Simulation summary

GeIn2S2Te2 (Imm2) by PET-MAD-S 1.6 (machine-learned potential) → lowest zone-centre optic mode frequency (negative when imaginary) -137.7 cm⁻¹